Simulation summary

| Compound | Case | Theory | Remark | Stable charge with the Fermi level at the VBM of bixbyite In2O3 [e] | Stable charge with the Fermi level at the CBM of bixbyite In2O3 [e] |
|---|---|---|---|---|---|
| O vacancy–N complex near the amorphous Al2O3/bixbyite In2O3(001) interface | 2.4 Å past interface 1 into the bixbyite In2O3 | r²SCAN | one site in one model; shallow levels aren't counted | 3 | -1 |